Computed values

| Formula | Case | Functional | Result |
|---|---|---|---|
| gaseous Mg(OH)2⁺ | doublet, cation of: dihydroxomagnesium | ωB97X-D3(BJ) | charge on the Mg atom from Hirshfeld population analysis (HPA) 1.14 e; Hirshfeld charge per hydroxo ligand -0.07 e; spin population (Hirshfeld) of the magnesium atom 0.00; net Hirshfeld spin on each coordinated OH group 0.50 |
| gaseous Mg(OH)(OEt)⁺ | doublet, cation of: ethoxo(hydroxo)magnesium | ωB97X-D3(BJ) | charge on the Mg atom from Hirshfeld population analysis (HPA) 0.97 e; Hirshfeld (stockholder) charge of coordinated OH -0.34 e; stockholder (Hirshfeld) charge on the EtO ligand 0.37 e; spin population (Hirshfeld) of the magnesium atom 0.02; Hirshfeld spin population of the OH ligand 0.00; ethoxy group spin population (Hirshfeld) 0.98 |
| gaseous Mg(OAc)⁻ | singlet, anion of: (acetato)magnesium | ωB97X-D3(BJ) | charge on the Mg atom from Hirshfeld population analysis (HPA) -0.40 e; Hirshfeld charge on the acetato ligand -0.60 e |
| gaseous Mg(EtCp) | name: (ethylcyclopentadienyl)magnesium | ωB97X-D3(BJ) | charge on the Mg atom from Hirshfeld population analysis (HPA) 0.25 e; q_Hirshfeld(EtCp) -0.25 e; spin population (Hirshfeld) of the magnesium atom 0.92; Hirshfeld spin population on the ethylcyclopentadienyl ligand 0.09 |
| gaseous MgCp⁻ | singlet, anion of: (cyclopentadienyl)magnesium | ωB97X-D3(BJ) | charge on the Mg atom from Hirshfeld population analysis (HPA) -0.25 e; total Hirshfeld charge of the cyclopentadienyl group -0.75 e |
| gaseous Mg(EtCp)2⁺ | doublet, cation of: bis(ethylcyclopentadienyl)magnesium | ωB97X-D3(BJ) | charge on the Mg atom from Hirshfeld population analysis (HPA) 0.52 e; least positive Hirshfeld charge on one ethylcyclopentadienyl ligand -0.04 e; most positive Hirshfeld charge on one ethylcyclopentadienyl ligand 0.52 e; spin population (Hirshfeld) of the magnesium atom 0.03; lowest Hirshfeld spin population on one ethylcyclopentadienyl ligand 0.07; highest Hirshfeld spin population on one ethylcyclopentadienyl ligand 0.89 |
| gaseous Mg(vinyl)2⁺ | doublet, cation of: divinylmagnesium | ωB97X-D3(BJ) | charge on the Mg atom from Hirshfeld population analysis (HPA) 0.82 e; least positive Hirshfeld charge on one vinyl ligand -0.18 e; most positive Hirshfeld charge on one vinyl ligand 0.36 e; spin population (Hirshfeld) of the magnesium atom 0.07; lowest Hirshfeld spin population on one vinyl ligand 0.04; highest Hirshfeld spin population on one vinyl ligand 0.90 |
| gaseous Mg(SiH3)Cl⁻ | doublet, anion of: chloro(silyl)magnesium | ωB97X-D3(BJ) | charge on the Mg atom from Hirshfeld population analysis (HPA) -0.01 e; total charge of the silyl moiety in the Hirshfeld scheme -0.49 e; charge on the Cl atom from Hirshfeld population analysis (HPA) -0.50 e; spin population (Hirshfeld) of the magnesium atom 0.80; Hirshfeld spin population on the SiH₃ ligand 0.15; spin population (Hirshfeld) of the chlorine atom 0.05 |